First-principles data

According to PBEsol on HSE06 geometries, Fe on Ga's site next to Sc on Ga's site in wurtzite GaN (P63mc) (charge 0, spin 5/2, about C1 symmetry, nucleus: Sc with 4 N at 2.05 to 2.07 Å, part of the defect, 3.21 Å from the atom with the most spin) has a Voronoi spin population of the atom of 0.039 electrons. According to harmonic transition-state theory on r2SCAN+rVV10//rev-vdW-DF2, the reaction Ir(EtCp)(cod)* + O* → Ir(cod)* + cyclo[C(CH2CH3)(O)CHCHCHCH]* on Ir(211) (cod: 1,5-cyclooctadiene) (remark: the same calculation in rev-vdW-DF2 missed its lab check on barriers; an adsorbate's ring lies on the surface, and has nearly left its metal; the saddle is only one stage's, and another may be higher; the barrier may be far too high, as the path may not begin at the reactant's lowest pose; DFT didn't follow the whole path) has a base-10 logarithm of the per-site forward rate constant in s⁻¹ at 200 °C and unit coverages of -10.1, a base-10 logarithm of the per-site forward rate constant in s⁻¹ at 300 °C and unit coverages of -6.0 and a base-10 logarithm of the per-site forward rate constant in s⁻¹ at 400 °C and unit coverages of -3.2. At the rev-vdW-DF2 level, an adlayer of AlCl on Rh(100) (1.16 nm² cell) (remark: not checked against measurements; lies above a mixture of thinner and denser layers in rev-vdW-DF2) shows an adsorption energy per adsorbate averaged over the adlayer, 3.4 per square nanometre, negative if bound of -3.86 eV, an adsorption energy per adsorbate averaged over the adlayer, 5.2 per square nanometre, negative if bound of -3.89 eV and an adsorption energy per adsorbate averaged over the adlayer, 12.0 per square nanometre, negative if bound of -3.21 eV. At the BEEF-vdW on rescaled rev-vdW-DF2 geometries level, bulkward diffusion of H at Co(0001) (ferromagnetic) (adsorbed hydrogen at 10.5 atoms per nm² (5 per cell), only the most loosely bound atom leaving the adlayer, from its most favorable surface site to its most favorable site at most 2.15 Å below the surface) (remark: not checked against measurements) shows an overall classical barrier height (ZPE excluded) of 0.77 eV. At the r²SCAN level, an O atom (bonded to 2 In and 1 Ga; 2.98 Å from the defect) at interstitial H (charge -1; as H on metal; nearest metals In at 1.8 Å, Ga at 2.9 Å, Ga at 3.0 Å, Ga at 3.2 Å and Ga at 3.3 Å) in indium gallium oxide (amorphous, 1 In per 1 Ga) (remark: not checked against measurements; a learned potential made the glass; usually not the lowest form at this charge; without the cell's charged background, about 0.2 eV higher per unit of positive charge; with the core hole its sign may differ) shows an initial-state contribution to the O 1s binding energy shift from the average over O atoms in the defect-free film of -0.30 eV and an O 1s binding energy shift without final-state effects, relative to the same atom in the absence of the defect of -0.10 eV. According to r2SCAN+rVV10, an M-phase (P21/c) ZrO<sub>2</sub> (-111) film with 6 layers of metal ions and vacuum on both sides (clean surfaces, 2 Y substituting for Zr and 1 O vacancy per 44 Å² cell, dopants in the surface cation layer) (remark: not checked against measurements) has a dopant-induced mean bond-vector change of cation layer 1 (layers counted from the face near the dopants) of 0.44 Å, a dopant-induced mean bond-vector change of cation layer 2 (layers counted from the face near the dopants) of 0.08 Å, a dopant-induced mean bond-vector change of cation layer 3 (layers counted from the face near the dopants) of 0.02 Å, a dopant-induced mean bond-vector change of cation layer 4 (layers counted from the face near the dopants) of 0.01 Å, a dopant-induced mean bond-vector change of cation layer 5 (layers counted from the face near the dopants) of 0.00 Å and a dopant-induced mean bond-vector change of cation layer 6 (layers counted from the face near the dopants) of 0.00 Å. At the LAK on r2SCAN geometries level, an O atom (bonded to 3 In and 1 Zn at 2.10 to 2.12 Å) in indium zinc oxide (amorphous, 5 In per 1 Zn) (undefected host, quenched structure no. 4) (remark: such values missed their lab check; a learned potential made the glass) shows a ¹⁷O C_Q of 2.79 MHz. At the r2SCAN on r2SCAN+rVV10 geometries level, the reaction As-As + HCl → As-Cl + H-As of one molecule with one As-As bond in As<sub>2</sub>Se<sub>3</sub> glass (single As–As bond (2.55 Å) chosen for a low TS energy, attacked As with 2 Se and 1 As neighbours, leaving As with 1 Se and 2 As neighbours at angles of 85° and 101° to the bond) (remark: the same calculation in r2SCAN+rVV10 missed its lab check on reaction energies; a learned potential made the glass) shows a ΔE<sub>r</sub> with respect to the isolated gas molecule and the empty glass host (exothermic if < 0) of 0.31 eV. According to rev-vdW-DF2, an isolated Ti adatom on clean β-Mo<sub>2</sub>N(001) (remark: the same calculation in r2SCAN+rVV10 missed its lab check on metal adatoms) has an energy change on adsorbing an isolated atom on the surface (negative if bound) of -4.744 eV. At the r2SCAN+rVV10 with HSE06 band edges level, Mg-site Mo (Mo<sub>Mg</sub>) in ZnMgSe<sub>2</sub> (#115) (ordered alloy, chemical potentials referenced to the elemental phases) (remark: not checked against measurements) shows a ΔH<sub>f</sub> (E<sub>F</sub> = E<sub>VBM</sub> + E<sub>g</sub>/2) of 4.19 eV and a stable charge state q at midgap E<sub>F</sub> of 1 e. According to HSE06, the Bi–Zn complex (Bi<sub>Si</sub>–Zn<sub>Si</sub>) in c-Si (energetically preferred configuration in each charge state) has an ε(0/-1) − E<sub>VBM</sub> at ΔV/V = -1.5% (hydrostatic) of 0.297 eV, an ε(0/-1) − E<sub>VBM</sub> at ΔV/V = +1.5% (hydrostatic) of 0.307 eV, an ε(0/-1) − E<sub>VBM</sub> at -2% (001) biaxial strain, lowest-energy orientation of 0.267 eV, an ε(0/-1) − E<sub>VBM</sub> at +2% (001) biaxial strain, lowest-energy orientation of 0.198 eV, a defect level E(0/-1) − E<sub>v</sub> in the most stable orientation, uniaxially stressed along [110] to -1% strain of 0.257 eV and a defect level E(0/-1) − E<sub>v</sub> in the most stable orientation, uniaxially stressed along [110] to +1% strain of 0.293 eV. According to RPBE//r2SCAN+rVV10, the reaction BH3 → BH2* + H* (dissociative adsorption) on Ta(110) clean surface (in-plane supercell area 1.23 nm²) (remark: r2SCAN+rVV10 missed its lab check on barriers) has a forward reaction barrier from the adsorbed state of 0.07 eV, a transition state energy with respect to the isolated reactants of -2.26 eV and an activation energy of the reverse reaction of 0.51 eV.